First-principles data

According to optB88-vdW, MoSiC$_2$ (R3m) has an electronic density of states near the Fermi level (within about 0.2 eV) of 0.423 states/eV per atom and a ⟨v$_F$⟩ of 3.019 10⁵ m/s.